Computed values

Mg₃TeSe₂ in Immm, under biaxial strain of +2% in the (010) plane, other dimensions fixed by DFT-r2SCAN → mean electron mass 0.27 electron masses
In₂La₂O₄I₃Br in I4mm by rev-vdW-DF2 → mean electron mass 0.36 electron masses
C14H8N2Se3 in Pca21 by r2SCAN+D4 → mean electron mass 2.95 electron masses
C₄H₈N₁₀O₈ in P-1 by r2SCAN+D3(BJ) (remark: doubtful) → mean electron mass 4.39 electron masses
PdMnO₄ in P2₁/c by DFT-r2SCAN → mean electron mass 1.54 electron masses
Al₂GaInO₆ in Cm by r2SCAN+D3(BJ) → mean electron mass 0.31 electron masses
Cs₂H₂Te in C2/c, under biaxial strain of +2% in the (010) plane, other dimensions fixed by DFT (LDA) → mean electron mass 0.68 electron masses
ruthenocene (C₁₀H₁₀Ru), [100], [001] shear strain component = +3% by r2SCAN+D3(BJ) → mean electron mass 1.36 electron masses
Al₂CuSbSe₂ in I-4m2 by DFT-HSE06 → mean electron mass 0.17 electron masses
AlFeLa₂O₆ in C2/m, (001)-plane biaxial strain: +2% by DFT-PBEsol (remark: doubtful) → mean electron mass 2.07 electron masses
C2H9N4Se4P in Cc by HSE06+D3(BJ) → mean electron mass 1.45 electron masses
CaB₄O₇ in Cmcm, (001)-plane biaxial strain: +1.2% by mBJ → mean electron mass 1.77 electron masses